## SnGe2O6 (C2/c)
r2SCAN meta-GGA results
volume: 13.3 Å³ per atom

## (001) SnF2 surface (P4_12_12), 6.4-Å-thick slab
PBE0@PBE results
calculated band gap: 4.62 eV

## (001) tetragonal PbWO4 surface, 11.9-Å-thick slab
DFT (PBEsol) results
ionization potential: 7.09 eV

## (110) fluorite-type NiSi2 surface, 7.7-Å-thick slab
DFT (PBE) results
mean distance to the nearest neighbour: 2.336 Å
distance between the film's outermost nuclei: 5.759 Å
shortest distance between two atoms: 2.296 Å

## GeBi2Te4, neutral Ge vacancy in a sheet, under +1% of biaxial strain in its plane, 28-atom cell
r2SCAN meta-GGA results
work function: 5.39 eV

## CoNi2Si3Ge3 (Imm2)
MACE-MPA-0 (machine-learned potential) results
transverse speed of sound in a polycrystal: 2.669 km/s
elastic Debye temperature: 367.0 K

## Zr3Si3N8 (R3), V_N^{0} center (next to 3 Si), relative to the pure elements, supercell of 28 atoms
DFT (PBEsol) results
formation energy: 4.65 eV

## (101) AuTl2 surface (I4/mcm), 4.4-Å-thick slab
r2SCAN meta-GGA results
density of states within about 0.2 eV of the Fermi level: 0.457 states/eV per atom